| Crystal | Space group | Case | Method | Remark | Result |
|---|---|---|---|---|---|
| Os(0001) substrate with a pseudomorphic Fe coating | - | 3 ML | r²SCAN+rVV10 | - | work function 4.46 eV; shortest distance from the first layer to substrate Os 2.61 Å; Bader charge per atom of the first layer 0.23 e; magnitude of the top layer's Hirshfeld spin moment per atom 3.06 μB; top layer's d-band centre relative to the Fermi level -1.27 eV |
| β-silicon nitride | P63/m | Re dopant on a Si site (Re(Si)), μi = μi(pure element) for every species | rev-vdW-DF2 with HSE06 band edges | not checked against measurements | formation energy with Fermi level in mid gap 6.29 eV; most stable charge with Fermi level in mid gap 0.00 e |
| stack of α-In2Se3 (fourfold side down), α-In2Se3 (fourfold side up) and α-In2Se3 (fourfold side down) (bottom to top) in AbBcA CbAaC BcCaB stacking | - | stacking sequence read from the bottom up, capital letters denote anions | rev-vdW-DF2 | not checked against measurements | mean electrostatic potential at layer 2's atoms minus layer 1's (from the bottom) -27.7 mV; mean electrostatic potential at layer 3's atoms minus layer 2's (from the bottom) -6.6 mV |
| In-Ga-Zn oxide (amorphous, 1:4:1 metal atomic ratio) | - | In atom (with a share of the trapped electrons; neighbours O at 2.11, 2.14, 2.15, 2.31 and 2.51 Å; nearest metal In at 2.92 Å; 2.91 Å from the defect) at interstitial H (charge -1; as a hydroxyl; nearest metals Ga at 2.4 Å, Zn at 2.6 Å, In at 2.8 Å, In at 2.9 Å and Ga at 3.2 Å) | r²SCAN ΔSCF | not checked against measurements; a learned potential made the glass; metals trap two of the electrons, and in HSE06 such forms are almost never as stable as charge +1; without the cell's charged background, about 0.2 eV higher per unit of positive charge | core-level In 3d binding-energy shift (relative to its element's mean in the defect-free film) -0.62 eV |
| InGaZnO4 | P2/m | Hf on In's site next to a vacancy of Zn, Ga and Zn ordered in rows, charge -1, on the In site with 6 O at 2.17 to 2.23 Å, atom: O with 2 Ga at 1.83 Å and 1 Zn at 2.13 Å, 2.1 Å from the defect | HSE06 ΔSCF on r²SCAN geometries | such values missed their lab check | core-level O 1s binding-energy shift (relative to the same site in the perfect crystal) -1.19 eV; core-level O 1s binding-energy shift (relative to the mean over O's sites in the perfect crystal) -0.92 eV |
| α-gallium oxide | R-3c | Zr dopant on a Ga site (Zr(Ga)), charge +1, defect conc. 1E20 cm-3, w/o free-carrier scattering | HSE06 (partly with r²SCAN force constants) + T-matrix and Boltzmann transport | the same calculation in r2SCAN missed its lab check on dopants that give free carriers; the defect's scattering is probably a little low | mean phonon-defect scattering rate (1.5 THz) 0.49 ns⁻¹; mean phonon-defect scattering rate (2 THz) 1.9 ns⁻¹; mean phonon-defect scattering rate (3 THz) 25 ns⁻¹; mean phonon-defect scattering rate (4 THz) 70 ns⁻¹; mean phonon-defect scattering rate (6 THz) 35 ns⁻¹; mean phonon-defect scattering rate (8 THz) 90 ns⁻¹ |
| In at the coincidence interface of Mo(110) with Al-terminated α-Al2O3(0001) | - | one solute atom per 0.77 nm², matched at 11:4 surface cells, rotated by 7.1°, Al2O3 strained by 2.4% and -3.9% | PBEsol | the same calculation in r2SCAN missed its lab check; an idealized interface, with no sites tried inside the Al2O3; the cell's two interfaces act on each other across the thin layer | Rice-Wang change in the work of separation per solute atom (negative if embrittling) (solute on the Mo fracture surface) -1.73 eV |
| bare TiN(100) slab | - | reaction SiMe3(NEt2) → C7H18NSi* + H* (by C-H scission, on the surface's metal atoms; SiMe3(NEt2) = (diethylamino)trimethylsilane), 1.16 nm² supercell | r²SCAN+rVV10 | - | Bader charge of the reacting Ti atom at the transition state 1.86 e; Bader charge of the reacting C atom at the transition state -1.08 e; Bader charge of the reacting H atom at the transition state -0.19 e |
| gas-phase reaction Nb(OiPr)5 + H2O → Nb(OH)(OiPr)4 + iPrOH | - | - | PBE0-D3(BJ) | - | magnitude of the transition state's imaginary frequency 840 cm-1; O-H distance in the transition state (breaking bond) 1.218 Å; Nb-O distance in the transition state (breaking bond) 2.193 Å; O-H distance in the transition state (forming bond) 1.191 Å; Nb-O distance in the transition state (forming bond) 2.230 Å |
| O at the coincidence interface of Ir(111) with bcc Ta(110) | - | most stable site, one solute atom per 0.77 nm², matched at 6:5 surface cells, rotated by 19.5°, Ta strained by 0.8% and -1.3% | r2SCAN | an idealized interface, with no sites tried inside the Ta | shortest O-Ta distance from the solute 2.03 Å; Bader charge of the O solute -1.38 e; Voronoi volume of the O solute 11.0 Å³ |
| EtOH adsorbed on bare anatase TiO2(101) | - | adsorbed as the whole molecule, 0.86 per square nanometre | r²SCAN+rVV10 | - | deformation energy of the surface 0.22 eV; deformation energy of the adsorbate 0.03 eV; interaction energy of the deformed adsorbate and surface -1.48 eV; nonlocal dispersion term of the adsorption energy -0.25 eV |
| SiO2/4H-SiC(11-20) structure after nitridation | - | Si atom (bonded to 1 N at 1.89 Å and 2 C at 2.05 to 2.08 Å; 0.0 Å from the defect's centre; 0.4 Å into the 4H-SiC from the interface) at a Si dangling bond (backed by two C and one N) (charge -1; 0.4 Å into the 4H-SiC from the interface) in a stack | PBEsol ΔSCF on HSE06 geometries | atoms' shifts narrowly missed their lab check; one small model of the interface; the frozen core made Si's shifts 12% too large in test molecules | core-level Si 2p binding-energy shift (relative to the mean line inside the 4H-SiC without the defect) -1.42 eV; initial-state part of the Si 2p shift (relative to the mean line inside the 4H-SiC without the defect) -1.49 eV; final-state (screening) part of the Si 2p shift (relative to the mean line inside the 4H-SiC without the defect) 0.07 eV |
| cubic gold diantimonide (AuSb2) | Pa-3 | after r2SCAN structural relaxation | r²SCAN + Boltzmann transport with a constant relaxation time | this method missed its lab check on Hall coefficients for a constant mean free path | ordinary weak-field Hall coefficient at 295 K (negative if electron-like) -2.72 ×10⁻¹⁰ m³/C |
| non-crystalline SiO2 with 4.1 surface OH groups per square nanometer | - | reaction [C4H10O2Si]H* + HfCl4 → [C4H10O2Si]HfCl3* + HCl at a full inhibitor layer of butyltrihydroxysilane (bound by Si(nBu)(OH)3 + H* → SiC4H11O2* + H2O; 2.8 per nm²), A = 1.45 nm², P = 10 Pa | transition-state theory on HSE06-D3(BJ)//r²SCAN+rVV10 | not checked against measurements; one patch of a glass that a learned potential made; the slab has a lower form; with estimated vibrations | Arrhenius activation energy of the reaction from the adsorbed state (250 °C) 0.77 eV; log10 of the rate constant of the reaction from the adsorbed state in s⁻¹ (250 °C) 5.7; log10 of the reverse rate constant in s⁻¹ (250 °C) 11.8; Arrhenius activation energy of desorption of the gaseous product (250 °C) 0.29 eV; log10 of the rate constant of desorption of the gaseous product in s⁻¹ (250 °C) 12.8; log10 of the reaction probability per collision (250 °C) 0.0 |
| cubic rhodium aluminide (RhAl) | Pm-3m | randomly distributed H interstitials, concentration of 2.8 per 100 host sites, no thermal vibrations, isotropic average | PBEsol + Kubo-Greenwood | not checked against measurements | residual resistivity 14.7 μΩ cm; residual resistivity per defect concentration 5.2 μΩ cm per % of sites |
| dissociative (e,2e) ionization of gas-phase Ta(CF3)Cl4 to CF3⁺ and neutral TaCl4 | - | - | B2GP-PLYP-D3(BJ)//ωB97X-D3(BJ) | not checked against measurements | thermochemical threshold energy at 0 K 11.25 eV |
| reaction Al(CH3)2(Cp)* → Al(CH3)2* + (Cp)* on Al/Sc-terminated Al3Sc(111) | - | - | RPBE//rev-vdW-DF2 | - | activation barrier from the adsorbed reactant 0.14 eV; energy of the transition state relative to the gas-phase reactant 0.16 eV |
| 4H-SiC(0001) with each outermost Si atom capped by a single OH | - | reaction O-H* + MoOCl4 → O-MoOCl3* + HCl, A = 0.98 nm², P = 10 Pa | transition-state theory on optB88-vdW//r²SCAN+rVV10 | r2SCAN+rVV10 missed its lab check on sticking probabilities; a higher saddle may lie on the way; an electron probably moves on adsorption; on the hexagonally stacked one of this polytype's two terraces | Arrhenius activation energy of the reaction from the adsorbed state (250 °C) 1.05 eV; log10 of the rate constant of the reaction from the adsorbed state in s⁻¹ (250 °C) 1.1 |
| cubic In3AlAs4 | P-43m | Ti interstitial defect (Ti(i)), atomically ordered alloy | r²SCAN+rVV10 with HSE06 band edges | a lower state may be missing; a charge may not be stable; such peaks were too low in GaN | emission peak if radiative (electron capture at charge +3) 0.42 eV |
| gaseous TeH(OSiMe3) | - | name: hydrido(trimethylsiloxo)tellurium | binary-encounter-Bethe (BEB) theory on Hartree-Fock orbitals with an ωB97M-V threshold | not checked against measurements | peak total electron-impact ionization cross section 18.1 Å²; electron energy at the peak of the ionization cross section 70 eV |
| wurtzite AlN with Zn on 16.7% of the cation sites and Zr on 16.7% of the cation sites | - | (0001) film at -3% biaxial strain, one quasi-random Al32Zn8Zr8N48 cell | r2SCAN | not checked against measurements | lattice constant a 3.128 Å; lattice constant c 5.200 Å |
| amorphous In-Ga oxide (In:Ga = 3:1) | - | O atom (bonded to 2 In and 1 Ga; 3.20 Å from the defect) at an O vacancy (charge 0; the missing O was bonded to 1 In and 2 Ga; nearest metals Ga at 1.5 Å, In at 1.9 Å, Ga at 2.4 Å, Ga at 2.7 Å and Ga at 3.5 Å) | r2SCAN | such values missed their lab check; a learned potential made the glass | quadrupole coupling C_Q of ¹⁷O -5.04 MHz; field-gradient asymmetry η 0.62 |
| gas-phase reaction CF2CCHCCF → CF2CCCCF + H | - | - | rev-vdW-DF2//PBE0-D3(BJ) | - | reaction enthalpy at 298 K 324.0 kJ/mol |
| gas-phase reaction YCp2(NHMe) → YCp2 + NHMe | - | - | ωB97M(2)//PBE0-D3(BJ) | not checked against measurements | bond dissociation enthalpy at 298 K 385.0 kJ/mol |
| gaseous YO | - | name: yttrium monoxide | ωB97M-V without VV10//ωB97X-D3(BJ) | - | dipole moment 4.53 D |
| the gas-phase protolysis Pt(CH2CHCH2)2 + CH3OH → Pt(CH2CHCH2)(CH3O) + CH3CHCH2 | - | - | PW6B95-D3(BJ)//ωB97X-D3(BJ) | the same calculation in ωB97M-V missed its lab check on transition metals' reaction enthalpies | reaction enthalpy at 298 K 65.5 kJ/mol |
| non-polar Pbcn phase of HfO2 with 6.25% of the cations replaced by Ce | - | in-plane lattice fixed to the polar phase's (001) plane at +2% biaxial strain, most stable orientation of this phase, one Hf30Ce2O64 special quasirandom structure | r²SCAN+rVV10 | not checked against measurements | calculated band gap (counting any defect levels) 2.18 eV |
| Rh | Fm-3m | Al-C pair (Al on Rh's site and interstitial C), 108-site supercell, 2.17 Å apart, sharing 4 host neighbours, C beside 5 Rh | PBEsol on rescaled r²SCAN geometries | not checked against measurements | binding energy (positive if they attract) -0.327 eV |
| gas-phase reaction HfCp2(NMe2)2 → HfCp2H(NMe2) + MeN=CH2 | - | - | transition-state theory on ωB97M-V//PBE0-D3(BJ) | not checked against measurements | log10 of the high-pressure rate constant in s⁻¹ (200 °C) -11.2; log10 of the high-pressure rate constant in s⁻¹ (300 °C) -7.0; log10 of the high-pressure rate constant in s⁻¹ (400 °C) -4.0 |
| the aqueous oxidation of the Si-Si bond of SiH(GeH3)(SiH3)-SiH3 (a cluster model of SiGe) by HO2⁻ | - | 3 further explicit waters, etchant at 1 mol/L, multistep oxidation | r²SCAN-D4/SMD//B3LYP-D4 | this method missed its lab check; the vibrations don't confirm a saddle | Gibbs energy of the first transition state relative to the separated reactants (Si-O forms, 25 °C) 34.7 kJ/mol |
| La_Hf substitutional defect in the TiN(001)/m-HfO2(010)/TiN(001) heterostructure | - | 2.8 Å from the electrode's outermost atomic layer at interface 1, bonded to 7 O, 9.4×10¹³ cm⁻² | HSE06 | one site in one model; a hybrid's energy for a metal is a doubtful reference; not checked against measurements | formation energy at the electrode's Fermi level (against double hcp La and hcp Hf) -0.22 eV |
| cubic rhodium silicide (RhSi) | P213 | unsupported nanowire of diameter 0.46 nm with its axis along [100], made, 6 atoms/cell, cell formula Rh3Si3 | PBEsol on rescaled r²SCAN geometries | not checked against measurements; partly reconstructed from the ideal cut | excess energy over the bulk crystal (0 K) 1.451 eV/atom; excess energy per nominal surface area (0 K) 2.08 J/m² |